Computed values

| crystal | space group | theory | result |
|---|---|---|---|
| BiCoS | No. 198 | r2SCAN | electron density of states mass 6.1 m_e; effective density of conduction states at 300 K 3.8e+20 per cm³; distance to the next conduction band 0.00 eV; hole mass 0.56 m_e; hole density of states mass 2.8 m_e; effective density of valence states at 300 K 1.2e+20 per cm³ |
| FrYS2 | No. 194 | r2SCAN+rVV10 | electron density of states mass 1.2 m_e; effective density of conduction states at 300 K 3.1e+19 per cm³; distance to the next conduction band 0.32 eV; hole mass 1.1 m_e; hole density of states mass 1.5 m_e; effective density of valence states at 300 K 4.6e+19 per cm³ |
| sodium hexanitritoiridate(III) | No. 166 | r2SCAN | electron density of states mass 16 m_e; effective density of conduction states at 300 K 1.6e+21 per cm³; distance to the next conduction band 0.00 eV; hole mass 2.8 m_e; hole density of states mass 10 m_e; effective density of valence states at 300 K 8.3e+20 per cm³ |
| RuTeSe | No. 14 | r2SCAN | electron density of states mass 2.2 m_e; effective density of conduction states at 300 K 8.3e+19 per cm³; distance to the next conduction band 0.00 eV; hole mass 0.63 m_e; hole density of states mass 1.1 m_e; effective density of valence states at 300 K 2.7e+19 per cm³ |
| KPrSeS | No. 160 | r2SCAN+rVV10 | electron density of states mass 1.4 m_e; effective density of conduction states at 300 K 4e+19 per cm³; distance to the next conduction band 2.31 eV; hole mass 0.86 m_e; hole density of states mass 1.6 m_e; effective density of valence states at 300 K 5.1e+19 per cm³ |
| In2VBr6 | R3 | r2SCAN+U+rVV10 | electron density of states mass 9.8 m_e; effective density of conduction states at 300 K 7.7e+20 per cm³; distance to the next conduction band of its spin 0.02 eV; hole mass 8.7 m_e; hole density of states mass 9.3 m_e; effective density of valence states at 300 K 7.1e+20 per cm³ |
| Ba2HgO2At2 | No. 12 | r2SCAN+rVV10 | electron density of states mass 0.38 m_e; effective density of conduction states at 300 K 5.8e+18 per cm³; distance to the next conduction band 1.33 eV; hole mass 1.0 m_e; hole density of states mass 1.9 m_e; effective density of valence states at 300 K 6.6e+19 per cm³ |
| KZn4SbO7 | No. 186 | r2SCAN | electron density of states mass 0.22 m_e; effective density of conduction states at 300 K 2.6e+18 per cm³; distance to the next conduction band 1.87 eV; hole mass 3.4 m_e; hole density of states mass 9.6 m_e; effective density of valence states at 300 K 7.5e+20 per cm³ |
| TbEr(PO4)2 | I-4m2 | r2SCAN | electron density of states mass 3.9 m_e; effective density of conduction states at 300 K 2e+20 per cm³; distance to the next conduction band 0.07 eV; hole mass 3.1 m_e; hole density of states mass 4.2 m_e; effective density of valence states at 300 K 2.2e+20 per cm³ |
| K2Zn3RuF12 | R-3m | r2SCAN | electron density of states mass 19 m_e; effective density of conduction states at 300 K 2e+21 per cm³; distance to the next conduction band of its spin 0.00 eV; distance to the conduction bottom of the other spin 1.86 eV; hole mass 47 m_e; hole density of states mass 18 m_e |
| MgZn4(Se2O4)(Se2O5)2(SeO3)2 | No. 1 | r2SCAN | electron density of states mass 4.6 m_e; effective density of conduction states at 300 K 2.5e+20 per cm³; distance to the next conduction band 0.07 eV; hole mass 7.9 m_e; hole density of states mass 10 m_e; effective density of valence states at 300 K 8.2e+20 per cm³ |
| Ag6Si2O7 | C2/m | r2SCAN | electron density of states mass 0.54 m_e; effective density of conduction states at 300 K 9.8e+18 per cm³; distance to the next conduction band 0.97 eV; hole mass 2.1 m_e; hole density of states mass 2.0 m_e; effective density of valence states at 300 K 6.9e+19 per cm³ |